compound; space group; system; functional; HSE06 minimum same-k energy spacing from the lowest conduction band to the next near the conduction band minimum (up to 5 eV) [eV]
Pt₂Tl₂O₇ pyrochlore; -; -; DFT-HSE06; 1.44
YBi15O24; Pm; -; DFT-HSE06; 0.48
Ga₂La₄O₉; P2₁/c, no. 14; -; DFT-HSE06; 0.83
Sr₃B₂O₆; R-3c, no. 167; -; DFT-HSE06; 1.20
Ga₂Si₂O₇; P2₁/c, no. 14; -; DFT-HSE06; 1.89
monoclinic WCaSr₂O₆; -; -; DFT-HSE06; 0.05
Bi12SiO20; I23; -; DFT-HSE06; 0.03
spinel Rh₂MgO₄; Fd-3m, no. 227; -; DFT-HSE06; 0.00
calcite-type GaBO₃; -; -; DFT-HSE06; 2.14
Ge₆SiO₈; F-43m, no. 216; -; DFT-HSE06; 0.98
VZn₂N₃; Cmc2₁, no. 36; -; DFT-HSE06; 0.56
Ti₂RaO₅; Pnma, no. 62; -; DFT-HSE06; 0.00
Pb₆GeO₈; F-43m, no. 216; -; DFT-HSE06; 0.80
ZnGa2GeN4; Pmn21; -; DFT-HSE06; 2.46
monoclinic La₂SiO₅; -; -; DFT-HSE06; 0.32
calcite-type ScBO3; R-3c; -; DFT-HSE06; 0.32
Sc₂La₂SrO₇; I4/mmm, no. 139; -; DFT-HSE06; 0.63
ZnSb2O6; P42/mnm; -; DFT-HSE06; 2.47
chalcopyrite MgSiAs2; I-42d; carriers: electrons; DFT-HSE06; 0.64
NbAsO₄; Pnna, no. 52; -; DFT-HSE06; 0.00
zircon-type CrCaO₄; -; -; DFT-HSE06; 0.38
SnTi₂O₆; P4₂/mnm, no. 136; -; DFT-HSE06; 0.46
scheelite-type WBaO₄; I4₁/a, no. 88; -; DFT-HSE06; 0.00
Y₂Ga₃Al₃B₈O₂₄; P1, no. 1; -; DFT-HSE06; 0.19